crystal  functional  remark  result
amorphous 44.6In₂O₃–20.7Al₂O₃–19.8WO₃–14.9ZnO (mol%)  r2SCAN+rVV10  a learned potential made the glass  Cahill-Pohl minimum thermal conductivity at room temperature 0.90 W/(m K); high-temperature minimum thermal conductivity (Cahill model) 1.0 W/(m K); v_L 4.85 km s⁻¹; shear-wave velocity V_S 2.47 km s⁻¹
amorphous La60Ga40 oxide  r2SCAN+rVV10  a learned potential made the glass  high-frequency relative permittivity (ε_∞) 3.97; ε_static 20.8